First-principles data

[DFT-r2SCAN] Al2AsSb (space group Cm): density of states N(E) averaged over approximately EF ± 0.4 eV = 0.270 states/eV per atom
[DFT-PBEsol] Ti11MoSe16 (space group Pm): density of states N(E) averaged over approximately EF ± 0.4 eV = 0.565 states/eV per atom
[TM] SrPd2Sb (space group Pnma): density of states N(E) averaged over approximately EF ± 0.4 eV = 0.334 states/eV per atom
[rMS-RPBEl] L12 Mn3Ge, cobalt replacing germanium (Co_Ge), 1 in 8: density of states N(E) averaged over approximately EF ± 0.4 eV = 0.926 states/eV per atom, spin polarization around the Fermi energy = -23.66 %, net magnetic moment of the simulation cell (spin only) = 74.87 Bohr magnetons, largest single-site spin moment (m_max) = 3.099 Bohr magnetons
[GAM] Sr2Rh2Ga3 (space group C2/m): density of states N(E) averaged over approximately EF ± 0.4 eV = 0.480 states/eV per atom
[DFT-r2SCAN] ruthenium triiodide (RuI3) (space group P-31m): density of states N(E) averaged over approximately EF ± 0.4 eV = 0.853 states/eV per atom, spin polarization around the Fermi energy = -50.58 %, largest single-site spin moment (m_max) = 0.628 Bohr magnetons
[DFT-r2SCAN] beta-PdCu: density of states N(E) averaged over approximately EF ± 0.4 eV = 1.016 states/eV per atom
[optB88-vdW] L1₂-ordered Pt3Ag: density of states N(E) averaged over approximately EF ± 0.4 eV = 0.922 states/eV per atom
[vdW-DF-cx] TiCoGe2 (space group P4/nmm), neutral vacancy on the germanium sublattice (V_Ge) (4-fold site), 32-atom cell: density of states N(E) averaged over approximately EF ± 0.4 eV = 0.683 states/eV per atom
[DFT-HSE06] Y2VIrRh2 (space group C2/m): density of states N(E) averaged over approximately EF ± 0.4 eV = 0.355 states/eV per atom
[DFT-PBEsol] Sr3Ca5 (space group Cmmm), Y substituting for Sr (next to 10 Ca and 2 Sr), 16.7% Y: density of states N(E) averaged over approximately EF ± 0.4 eV = 1.396 states/eV per atom
[SOGGA11] D03 triiron silicide, tin replacing iron (Sn_Fe) (next to 8 Fe), 1 in 24: density of states N(E) averaged over approximately EF ± 0.4 eV = 1.011 states/eV per atom, spin polarization around the Fermi energy = 24.56 %, net magnetic moment of the simulation cell (spin only) = 30.02 Bohr magnetons, largest single-site spin moment (m_max) = 2.567 Bohr magnetons